First-principles data

[rMS-RPBEl] tetragonal Ga₃PSb₂ (I-4m2), pressure: 1.5 GPa: volume = 25.6 Å³/atom
[HSE06+D3(BJ)] monoclinic VSn₃Se₈ (P2/m) (remark: doubtful: it relaxed to a cell whose proportions differ from the given one's by over 8%): volume = 22.9 Å³/atom